Computed values

According to DFT-r2SCAN, SiGe (F-43m) with P on 3.12% of the Si sites (7.3×10²⁰ cm⁻³) (ordered alloy, periodic array of neutral dopants, at the undoped r2SCAN lattice, no spin-orbit coupling) (remark: the same calculation in HSE06 missed its lab check) has a theoretical change in the band gap (undoped host with as many electrons in jellium) of -0.008 eV, an optical effective mass (undoped host with as many electrons in jellium) of 0.369 m_e and a unscreened plasma energy (undoped host with as many electrons in jellium) of 1.65 eV.

According to DFT-r2SCAN, InGaZnO₄:Ta (R3m, 11.1% substitution on the Ga site, [Ta] = 1.4×10²¹ cm⁻³) (Ga/Zn layer-ordered crystal, periodic neutral dopants, pristine r2SCAN cell, no SOC) (remark: the same calculation in HSE06 missed its lab check) has a theoretical change in the band gap (undoped host with as many electrons in jellium) of -0.001 eV, a rise of the absorption edge (undoped host with as many electrons in jellium) of 1.893 eV, an optical effective mass (undoped host with as many electrons in jellium) of 0.633 m_e and a unscreened plasma energy (undoped host with as many electrons in jellium) of 2.44 eV.

At the TASK on r2SCAN geometries level, bulk SiGe (F-43m) in which 1.56% of the silicon sites are occupied by bismuth (impurity density 3.7×10²⁰ cm⁻³) (atomically ordered alloy, neutral dopants on a regular lattice, r2SCAN cell of the dopant-free crystal, SOC off) (remark: the same calculation in HSE06 missed its lab check) shows a theoretical change in the band gap (undoped host with as many electrons in jellium) of -0.013 eV, an optical effective mass (undoped host with as many electrons in jellium) of 0.322 m_e and a unscreened plasma energy (undoped host with as many electrons in jellium) of 1.25 eV.

At the LAK on r2SCAN geometries level, Si₃Ge (space group P-4m2) in which Ga replaces 2.08% of the Si atoms (7.5×10²⁰ cm⁻³) (ordered alloy, periodic array of neutral dopants, site beside 2 Si and 2 Ge, at the undoped r2SCAN lattice, site symmetry mm2, no spin-orbit coupling) (remark: the same calculation in HSE06 missed its lab check; another form is close in energy, and other methods may prefer it) shows a theoretical change in the band gap (undoped host with as many holes in jellium) of 0.015 eV, an optical effective mass (undoped host with as many holes in jellium) of 0.360 m_e and a unscreened plasma energy (undoped host with as many holes in jellium) of 1.70 eV.

According to DFT-r2SCAN, InGaZnO₄:F (R3m, 6.25% substitution on the O site, [F] = 3.1×10²¹ cm⁻³) (crystal with Ga and Zn in separate layers, periodic array of neutral dopants, site beside 1 Ga and 3 Zn, at the undoped r2SCAN lattice, site symmetry 3m, no spin-orbit coupling) (remark: the same calculation in HSE06 missed its lab check; another form is close in energy, and other methods may prefer it) has a theoretical change in the band gap (undoped host with as many electrons in jellium) of -0.003 eV, a rise of the absorption edge (undoped host with as many electrons in jellium) of 1.999 eV, an optical effective mass (undoped host with as many electrons in jellium) of 0.656 m_e and a unscreened plasma energy (undoped host with as many electrons in jellium) of 2.54 eV.

According to LAK on r2SCAN geometries, bulk InAs (F-43m) in which 3.12% of the indium sites are occupied by beryllium (impurity density 5.6×10²⁰ cm⁻³) (non-SOC calculation, ordered array of charge-neutral dopants, undoped r2SCAN+rVV10 cell parameters) (remark: the same calculation in HSE06 missed its lab check) has a theoretical change in the band gap (undoped host with as many holes in jellium) of 0.005 eV, a rise of the absorption edge (undoped host with as many holes in jellium) of 0.357 eV, an optical effective mass (undoped host with as many holes in jellium) of 0.492 m_e and a unscreened plasma energy (undoped host with as many holes in jellium) of 1.25 eV.

At the TASK on r2SCAN geometries level, GaAs (F-43m) with Se on 1.56% of the As sites (3.4×10²⁰ cm⁻³) (periodic array of neutral dopants, at the undoped r2SCAN lattice, no spin-orbit coupling) (remark: the same calculation in HSE06 missed its lab check) shows a theoretical change in the band gap (undoped host with as many electrons in jellium) of -0.006 eV.

At the DFT-r2SCAN level, 3C-SiC (F-43m) with N on 3.7% of the C sites (1.8×10²¹ cm⁻³) (periodic array of neutral dopants, at the undoped r2SCAN lattice, no spin-orbit coupling) (remark: the same calculation in HSE06 missed its lab check) shows a theoretical change in the band gap (undoped host with as many electrons in jellium) of -0.016 eV, an optical effective mass (undoped host with as many electrons in jellium) of 0.380 m_e and a unscreened plasma energy (undoped host with as many electrons in jellium) of 2.55 eV.

According to LAK on r2SCAN geometries, 3C-SiC (space group F-43m) doped with 3.0×10²¹ cm⁻³ P occupying 6.25% of the C sites (neutral dopants arranged periodically, fixed undoped r2SCAN cell, without spin-orbit interaction) (remark: the same calculation in HSE06 missed its lab check) has a theoretical change in the band gap (undoped host with as many electrons in jellium) of -0.103 eV, an optical effective mass (undoped host with as many electrons in jellium) of 0.414 m_e and a unscreened plasma energy (undoped host with as many electrons in jellium) of 3.17 eV.

At the HSE06 on r2SCAN geometries level, Ge:Al (Fd-3m, [Al] = 6.8×10²⁰ cm⁻³, 1.56% of Ge sites) (neutral dopants in a periodic supercell, undoped r2SCAN lattice parameters, without SOC, CBM taken at L) (remark: this method missed its lab check; the band edge that is followed isn't the host's outermost in this method) shows a theoretical change in the band gap (undoped host with as many holes in jellium) of -0.015 eV.

According to LAK on r2SCAN geometries, Hf-doped ZnO (P63mc, 2.78% of Zn sites substituted, 1.2×10²¹ cm⁻³) (neutral dopants arranged periodically, fixed undoped r2SCAN cell, without spin-orbit interaction) (remark: the same calculation in HSE06 missed its lab check) has a theoretical change in the band gap (undoped host with as many electrons in jellium) of -0.022 eV, a rise of the absorption edge (undoped host with as many electrons in jellium) of 1.842 eV, an optical effective mass (undoped host with as many electrons in jellium) of 0.561 m_e and a unscreened plasma energy (undoped host with as many electrons in jellium) of 2.41 eV.

At the DFT-r2SCAN level, GaN (P63mc) with Te on 2.08% of the N sites (9.2×10²⁰ cm⁻³) (periodic array of neutral dopants, at the undoped r2SCAN lattice, no spin-orbit coupling) (remark: the same calculation in HSE06 missed its lab check) shows a theoretical change in the band gap (undoped host with as many electrons in jellium) of -0.017 eV, a rise of the absorption edge (undoped host with as many electrons in jellium) of 1.316 eV, an optical effective mass (undoped host with as many electrons in jellium) of 0.419 m_e and a unscreened plasma energy (undoped host with as many electrons in jellium) of 1.73 eV.

At the HSE06 on r2SCAN+rVV10 geometries level, the 2H polytype of MoS₂ (P63/mmc) with vanadium replacing 12.5% of the molybdenum (2.3×10²¹ dopant atoms per cm³) (layered bulk crystal, periodic neutral dopants, pristine r2SCAN+rVV10 cell, no SOC) (remark: this method missed its lab check) shows a theoretical change in the band gap (undoped host with as many holes in jellium) of -0.072 eV, an optical effective mass (undoped host with as many holes in jellium) of 0.862 m_e and a unscreened plasma energy (undoped host with as many holes in jellium) of 1.92 eV.

At the DFT-r2SCAN level, 3C-SiC (space group F-43m) doped with 3.0×10²¹ cm⁻³ As occupying 6.25% of the Si sites (neutral dopants arranged periodically, fixed undoped r2SCAN cell, without spin-orbit interaction) (remark: the same calculation in HSE06 missed its lab check) shows a theoretical change in the band gap (undoped host with as many electrons in jellium) of -0.027 eV, an optical effective mass (undoped host with as many electrons in jellium) of 0.411 m_e and a unscreened plasma energy (undoped host with as many electrons in jellium) of 3.18 eV.

According to TASK on r2SCAN geometries, As-substituted 3C-SiC (F-43m, 0.926% of the Si sublattice, dopant concentration 4.5×10²⁰ cm⁻³) (neutral dopants arranged periodically, fixed undoped r2SCAN cell, without spin-orbit interaction) (remark: the same calculation in HSE06 missed its lab check) has a theoretical change in the band gap (undoped host with as many electrons in jellium) of -0.014 eV, an optical effective mass (undoped host with as many electrons in jellium) of 0.308 m_e and a unscreened plasma energy (undoped host with as many electrons in jellium) of 1.42 eV.

At the LAK on r2SCAN geometries level, Mg-substituted GaN (P63mc, Ga-site dopant fraction 2.08%, dopant density 9.2×10²⁰ cm⁻³) (neutral dopants arranged periodically, fixed undoped r2SCAN cell, without spin-orbit interaction) (remark: the same calculation in HSE06 missed its lab check) shows a theoretical change in the band gap (undoped host with as many holes in jellium) of 0.020 eV, a rise of the absorption edge (undoped host with as many holes in jellium) of 0.247 eV, an optical effective mass (undoped host with as many holes in jellium) of 1.47 m_e and a unscreened plasma energy (undoped host with as many holes in jellium) of 0.925 eV.

At the DFT-r2SCAN level, bulk InP (F-43m) in which 3.7% of the indium sites are occupied by cadmium (impurity density 7.3×10²⁰ cm⁻³) (non-SOC calculation, ordered array of charge-neutral dopants, undoped r2SCAN+rVV10 cell parameters) (remark: the same calculation in HSE06 missed its lab check) shows a theoretical change in the band gap (undoped host with as many holes in jellium) of 0.014 eV, a rise of the absorption edge (undoped host with as many holes in jellium) of 0.373 eV, an optical effective mass (undoped host with as many holes in jellium) of 0.520 m_e and a unscreened plasma energy (undoped host with as many holes in jellium) of 1.39 eV.

According to DFT-r2SCAN, Mg-doped GaAs (F-43m, 6.25% of Ga sites substituted, 1.4×10²¹ cm⁻³) (neutral dopants arranged periodically, fixed undoped r2SCAN cell, without spin-orbit interaction) (remark: the same calculation in HSE06 missed its lab check) has a theoretical change in the band gap (undoped host with as many holes in jellium) of 0.012 eV, a rise of the absorption edge (undoped host with as many holes in jellium) of 0.650 eV, an optical effective mass (undoped host with as many holes in jellium) of 0.439 m_e and a unscreened plasma energy (undoped host with as many holes in jellium) of 2.08 eV.

According to TASK on r2SCAN geometries, Be-substituted GaN (P63mc, Ga-site dopant fraction 2.08%, dopant density 9.2×10²⁰ cm⁻³) (neutral dopants arranged periodically, fixed undoped r2SCAN cell, without spin-orbit interaction) (remark: the same calculation in HSE06 missed its lab check) has a theoretical change in the band gap (undoped host with as many holes in jellium) of 0.028 eV, a rise of the absorption edge (undoped host with as many holes in jellium) of 0.263 eV, an optical effective mass (undoped host with as many holes in jellium) of 1.41 m_e and a unscreened plasma energy (undoped host with as many holes in jellium) of 0.945 eV.

At the TASK on r2SCAN geometries level, Al-doped ZnO (P63mc, 2.78% of Zn sites substituted, 1.2×10²¹ cm⁻³) (neutral dopants arranged periodically, fixed undoped r2SCAN cell, without spin-orbit interaction) (remark: the same calculation in HSE06 missed its lab check) shows a theoretical change in the band gap (undoped host with as many electrons in jellium) of -0.068 eV, a rise of the absorption edge (undoped host with as many electrons in jellium) of 1.225 eV, an optical effective mass (undoped host with as many electrons in jellium) of 0.458 m_e and a unscreened plasma energy (undoped host with as many electrons in jellium) of 1.88 eV.

According to LAK on r2SCAN geometries, InGaZnO₄:W (R3m, 11.1% substitution on the Ga site, [W] = 1.4×10²¹ cm⁻³) (Ga/Zn layer-ordered crystal, periodic neutral dopants on C_s sites, pristine r2SCAN cell, no SOC) (remark: the same calculation in HSE06 missed its lab check; another form is close in energy, and other methods may prefer it) has a theoretical change in the band gap (undoped host with as many electrons in jellium) of 0.017 eV, a rise of the absorption edge (undoped host with as many electrons in jellium) of 1.343 eV, an optical effective mass (undoped host with as many electrons in jellium) of 0.465 m_e and a unscreened plasma energy (undoped host with as many electrons in jellium) of 2.01 eV.

At the TASK on r2SCAN geometries level, 3C-SiC (space group F-43m) doped with 3.0×10²¹ cm⁻³ B occupying 6.25% of the C sites (neutral dopants arranged periodically, fixed undoped r2SCAN cell, without spin-orbit interaction) (remark: the same calculation in HSE06 missed its lab check) shows a theoretical change in the band gap (undoped host with as many holes in jellium) of 0.082 eV, an optical effective mass (undoped host with as many holes in jellium) of 0.704 m_e and a unscreened plasma energy (undoped host with as many holes in jellium) of 2.43 eV.

According to LAK on r2SCAN geometries, InGaZnO4 (R3m) with Sb on 6.25% of the Zn sites (7.7×10²⁰ cm⁻³) (crystal with Ga and Zn in separate layers, periodic array of neutral dopants, at the undoped r2SCAN lattice, site symmetry m, no spin-orbit coupling) (remark: the same calculation in HSE06 missed its lab check) has a theoretical change in the band gap (undoped host with as many electrons in jellium) of 0.010 eV, a rise of the absorption edge (undoped host with as many electrons in jellium) of 0.990 eV, an optical effective mass (undoped host with as many electrons in jellium) of 0.393 m_e and a unscreened plasma energy (undoped host with as many electrons in jellium) of 1.64 eV.

At the LAK on r2SCAN geometries level, Cd-substituted GaN (P63mc, Ga-site dopant fraction 2.08%, dopant density 9.2×10²⁰ cm⁻³) (neutral dopants arranged periodically, fixed undoped r2SCAN cell, without spin-orbit interaction) (remark: the same calculation in HSE06 missed its lab check) shows a theoretical change in the band gap (undoped host with as many holes in jellium) of 0.020 eV, a rise of the absorption edge (undoped host with as many holes in jellium) of 0.247 eV, an optical effective mass (undoped host with as many holes in jellium) of 1.47 m_e and a unscreened plasma energy (undoped host with as many holes in jellium) of 0.925 eV.